Task: estimate the r²SCAN result for LiTlHgF6 (P-31c, no. 163).
Answer: electron mass m* in the basal (ab) plane 0.49 mₑ and me* along c 0.51 mₑ

Task: estimate the r²SCAN result for Ho2(C2O4)(HPO3)2·4H2O (P-1, no. 2).
Answer: G 26.3 GPa, Young's modulus E 67.2 GPa, negative ratio of transverse to axial strain 0.28, mass per unit volume 3.52 g cm⁻³, hydrostatic bulk modulus 44.1 GPa and universal anisotropic index 2.0